{"formula": "Mo3ZrS7Te", "sg": "Pm", "xc": "r2SCAN+D3(BJ)", "density of states within about 0.4 eV of the Fermi energy [states/eV per atom]": 0.305}
{"formula": "Pb6Ge3Si5", "sg": "R3m", "xc": "DFT (PBEsol)", "density of states within about 0.4 eV of the Fermi energy [states/eV per atom]": 0.348}
{"formula": "PbGe14Si", "sg": "P3m1", "case": "at 2 GPa", "xc": "GFN1-xTB (tight binding)", "density of states within about 0.4 eV of the Fermi energy [states/eV per atom]": 0.113}
{"formula": "Zn2HgO3", "sg": "C2/m", "xc": "DFT (PBEsol)", "density of states within about 0.4 eV of the Fermi energy [states/eV per atom]": 0.180}
{"formula": "Ca2Co2Cu", "sg": "Immm", "case": "spins parallel", "xc": "hybrid DFT (HSE06)", "remark": "doubtful: the run may have ended in a false, metastable or unconverged electronic or spin state", "density of states within about 0.4 eV of the Fermi energy [states/eV per atom]": 0.423, "spin polarization near the Fermi level [%]": -34.17, "largest atomic spin magnetic moment [Bohr magnetons]": 1.733}
{"formula": "Y3Au2Al7", "sg": "R-3m", "xc": "vdW-DF2", "density of states within about 0.4 eV of the Fermi energy [states/eV per atom]": 0.391}
{"formula": "La2CoIr3B4C2", "sg": "C222", "xc": "r2SCAN-L", "density of states within about 0.4 eV of the Fermi energy [states/eV per atom]": 0.568}
{"formula": "Ta3Au3Zn3Al2Ga", "sg": "P-1", "xc": "hybrid DFT (HSE06)", "density of states within about 0.4 eV of the Fermi energy [states/eV per atom]": 0.325}
{"formula": "HfVPt2Se8", "sg": "P2/m", "case": "spins alternating (010) planes", "xc": "rVV10", "density of states within about 0.4 eV of the Fermi energy [states/eV per atom]": 0.496, "largest atomic spin magnetic moment [Bohr magnetons]": 1.239, "relative energy vs. FM start [meV per V atom]": 98.41}
{"formula": "Zr2Ti2Si3GeTe4", "sg": "Pm", "xc": "DFT (r2SCAN)", "density of states within about 0.4 eV of the Fermi energy [states/eV per atom]": 0.222}
{"formula": "CaLaY2Te4", "sg": "Cmmm", "xc": "optB86b-vdW", "density of states within about 0.4 eV of the Fermi energy [states/eV per atom]": 0.595}
{"formula": "Sr9Cd4Bi9", "sg": "Pbam", "case": "+2% biaxial strain in the (010) plane, other dimensions held", "xc": "DFT (r2SCAN)", "density of states within about 0.4 eV of the Fermi energy [states/eV per atom]": 0.294, "E_strained − E_unstrained [meV/atom]": 6.622, "mean biaxial stress (tension positive) [GPa]": 1.433}
{"formula": "AgCuAuI2Br2", "sg": "C2", "xc": "DFT-LDA", "density of states within about 0.4 eV of the Fermi energy [states/eV per atom]": 0.834}
{"formula": "NbMoO5", "sg": "Pmma", "xc": "hybrid DFT (HSE06)", "density of states within about 0.4 eV of the Fermi energy [states/eV per atom]": 0.219}
{"formula": "Cu3AsS3Se", "sg": "Cm", "xc": "WC", "density of states within about 0.4 eV of the Fermi energy [states/eV per atom]": 0.271}
{"formula": "Sn2WMoSe8", "sg": "P3m1", "xc": "r2SCAN+rVV10", "density of states within about 0.4 eV of the Fermi energy [states/eV per atom]": 0.234}
{"formula": "Ir21B6Sn2", "sg": "Fm-3m", "case": "at 20 GPa", "xc": "revTPSS", "density of states within about 0.4 eV of the Fermi energy [states/eV per atom]": 0.611}
{"formula": "brownmillerite Sr2Fe2O5", "sg": "Pbcm", "measured": "Sr2Fe2O5 (Pnma): ordered moment = 4.5 μB (for Fe, 77 K)", "xc": "r2SCAN+rVV10", "density of states within about 0.4 eV of the Fermi energy [states/eV per atom]": 0.173, "spin polarization near the Fermi level [%]": -62.96, "largest atomic spin magnetic moment [Bohr magnetons]": 3.805}
{"formula": "iron distannide", "sg": "Fddd", "xc": "DFT (r2SCAN)", "remark": "doubtful: the average over energy may be far from the value at the Fermi level itself, and can even change the other way", "density of states within about 0.4 eV of the Fermi energy [states/eV per atom]": 0.478}
{"formula": "TaGeNi12Ga2", "sg": "I4/mmm", "case": "-1.5% biaxial strain in the (001) plane", "xc": "DFT (r2SCAN)", "density of states within about 0.4 eV of the Fermi energy [states/eV per atom]": 0.728, "E_strained − E_unstrained [meV/atom]": 3.665, "mean biaxial stress (tension positive) [GPa]": -3.554}
{"formula": "VMo3S7Se", "sg": "Cm", "case": "-1% uniaxial strain along [001]", "xc": "optB88-vdW", "density of states within about 0.4 eV of the Fermi energy [states/eV per atom]": 0.313}
{"formula": "Nb2Sn3SSe9", "sg": "P3m1", "case": "+1.5% biaxial strain in the (0001) plane", "xc": "rev-vdW-DF2", "density of states within about 0.4 eV of the Fermi energy [states/eV per atom]": 0.338, "E_strained − E_unstrained [meV/atom]": 4.337, "mean biaxial stress (tension positive) [GPa]": 1.897}
{"formula": "RaSrCaFeS6", "sg": "F-43m", "case": "spins alternating (001) planes", "xc": "DFT (PBEsol)", "density of states within about 0.4 eV of the Fermi energy [states/eV per atom]": 0.821, "largest atomic spin magnetic moment [Bohr magnetons]": 2.007, "E − EFM (reference started ferromagnetic) [meV per Fe atom]": 35.20}
{"formula": "Nb4Se3S5", "sg": "P3m1", "xc": "HISS", "density of states within about 0.4 eV of the Fermi energy [states/eV per atom]": 0.430}
{"formula": "CuRuSi2", "sg": "P4/mmm", "xc": "DFT (r2SCAN)", "density of states within about 0.4 eV of the Fermi energy [states/eV per atom]": 0.370}
{"formula": "In4NP2Sb", "sg": "P3m1", "case": "P3m1 order with 20% unlike pairs", "xc": "hybrid DFT (HSE06)", "density of states within about 0.4 eV of the Fermi energy [states/eV per atom]": 0.092}
{"formula": "BaCrF6", "sg": "Fm-3m", "case": "spins parallel", "xc": "DFT (PBEsol)", "density of states within about 0.4 eV of the Fermi energy [states/eV per atom]": 0.521, "spin polarization near the Fermi level [%]": 100, "largest atomic spin magnetic moment [Bohr magnetons]": 1.578}
{"formula": "ZrNb2Mn3", "sg": "I4/mmm", "xc": "DFT (r2SCAN)", "density of states within about 0.4 eV of the Fermi energy [states/eV per atom]": 0.642, "spin polarization near the Fermi level [%]": -22.75, "largest atomic spin magnetic moment [Bohr magnetons]": 0.276}
{"formula": "Hf2TaZrS8", "sg": "P3m1", "xc": "DFT-LDA", "density of states within about 0.4 eV of the Fermi energy [states/eV per atom]": 0.238}
{"formula": "NbMn2Ga", "sg": "Fm-3m", "case": "spins alternating (111) planes", "xc": "MVS", "density of states within about 0.4 eV of the Fermi energy [states/eV per atom]": 1.487, "largest atomic spin magnetic moment [Bohr magnetons]": 1.006}
{"formula": "Rh10SnGe5", "sg": "Pm", "case": "-1.5% biaxial strain in the (001) plane", "xc": "DFT (PBEsol)", "density of states within about 0.4 eV of the Fermi energy [states/eV per atom]": 0.537, "E_strained − E_unstrained [meV/atom]": 5.716, "mean biaxial stress (tension positive) [GPa]": -4.272}
{"formula": "LaCu2AsP", "sg": "Fmm2", "xc": "DFT-LDA", "density of states within about 0.4 eV of the Fermi energy [states/eV per atom]": 0.380}